{"compound": "Ti impurity at the bcc Mo Σ9 (221)[1-10] symmetric tilt GB", "system": "substituted for Mo, areal solute concentration 1.12 atoms/nm²", "method": "r2SCAN", "shortest Ti-Mo distance [Å]": 2.73, "Bader charge of the Ti solute [e]": 1.27, "expansion normal to the boundary, relative to the clean one [Å]": 0.00}